Computed values

r2SCAN run on Ga4Pd8Ca in I4/mmm finished: interband ε_2 at 3 eV = 11, interband ε_2 at 5 eV = 5.2
r2SCAN run on Zn2Ni3Sb in P-3m1 finished: interband ε_2 at 3 eV = 7.7, interband ε_2 at 5 eV = 8.8
r²SCAN+rVV10 run on Sc2Ba2Sb2P in I4/mmm finished: interband ε_2 at 0.5 eV = 19, interband ε_2 at 0.75 eV = 7.7, interband ε_2 at 1 eV = 4.7, interband ε_2 at 1.25 eV = 6.5, interband ε_2 at 1.5 eV = 6.7, interband ε_2 at 2 eV = 9.8
r2SCAN run on PdPt3In4 in R3 finished: interband ε_2 at 3 eV = 13, interband ε_2 at 5 eV = 7.5
r2SCAN run on BaSr2Ga2Si2 in Immm finished: interband ε_2 at 0.5 eV = 7.5, interband ε_2 at 0.75 eV = 5.8, interband ε_2 at 1 eV = 7.4, interband ε_2 at 1.25 eV = 8.7, interband ε_2 at 1.5 eV = 10, interband ε_2 at 2 eV = 13
r2SCAN run on CoPtGe4 in R-3m finished: interband ε_2 at 3 eV = 18, interband ε_2 at 5 eV = 11
r²SCAN+U run on LaW4O12 in Im-3m finished: interband ε_2 at 3 eV = 0.20, interband ε_2 at 5 eV = 6.1
r2SCAN run on Pt6RhNi in P4/mmm finished: interband ε_2 at 0.5 eV = 168, interband ε_2 at 0.75 eV = 82, interband ε_2 at 1 eV = 54, interband ε_2 at 1.25 eV = 43, interband ε_2 at 1.5 eV = 36, interband ε_2 at 2 eV = 28
r2SCAN run on Mg4Rh3Cu in I4/mmm finished: interband ε_2 at 3 eV = 8.6, interband ε_2 at 5 eV = 5.0
r2SCAN run on Ag3F4 in I4/mmm finished: interband ε_2 at 3 eV = 0.60, interband ε_2 at 5 eV = 1.3
r2SCAN run on Cu2TlSe2 in I4/mmm finished: interband ε_2 at 3 eV = 6.5, interband ε_2 at 5 eV = 3.8
r2SCAN run on ζ-Zn13Co finished: interband ε_2 at 3 eV = 22, interband ε_2 at 5 eV = 3.9
r2SCAN run on Zn4Rh2Ba3 in C2/m finished: interband ε_2 at 3 eV = 7.6, interband ε_2 at 5 eV = 4.0
r2SCAN run on Cu9SrGe4 in I4/mcm finished: interband ε_2 at 3 eV = 12, interband ε_2 at 5 eV = 7.1
r2SCAN run on Ga4Ru5W in P4/mmm finished: interband ε_2 at 3 eV = 16, interband ε_2 at 5 eV = 10
r2SCAN run on InTiHf3 in Cmcm finished: interband ε_2 at 3 eV = 13, interband ε_2 at 5 eV = 8.5
r2SCAN run on CuY8Se7 in Fm-3m finished: interband ε_2 at 0.5 eV = 36, interband ε_2 at 0.75 eV = 34, interband ε_2 at 1 eV = 23, interband ε_2 at 1.25 eV = 13, interband ε_2 at 1.5 eV = 8.3, interband ε_2 at 2 eV = 4.3
r2SCAN run on Rh3Si7 in Im-3m finished: interband ε_2 at 0.5 eV = 14, interband ε_2 at 0.75 eV = 8.5, interband ε_2 at 1 eV = 7.9, interband ε_2 at 1.25 eV = 11, interband ε_2 at 1.5 eV = 9.1, interband ε_2 at 2 eV = 15
r2SCAN run on Ag4Zn2Al in Cmmm finished: interband ε_2 at 0.5 eV = 77, interband ε_2 at 0.75 eV = 54, interband ε_2 at 1 eV = 29, interband ε_2 at 1.25 eV = 24, interband ε_2 at 1.5 eV = 17, interband ε_2 at 2 eV = 16
r2SCAN run on AuMgSrGe2 in I-4m2 finished: interband ε_2 at 3 eV = 13, interband ε_2 at 5 eV = 7.3
r2SCAN run on CoIr3 in Pm-3m finished: interband ε_2 at 3 eV = 15, interband ε_2 at 5 eV = 7.7
r2SCAN run on Zn2PdMg8 in C2/m finished: interband ε_2 at 3 eV = 5.9, interband ε_2 at 5 eV = 1.8
r2SCAN run on ZnPdSrSi2 in I-4m2 finished: interband ε_2 at 3 eV = 17, interband ε_2 at 5 eV = 6.5
r2SCAN run on Co3YC in Pm-3m finished: interband ε_2 at 0.5 eV = 10, interband ε_2 at 0.75 eV = 18, interband ε_2 at 1 eV = 16, interband ε_2 at 1.25 eV = 16, interband ε_2 at 1.5 eV = 17, interband ε_2 at 2 eV = 24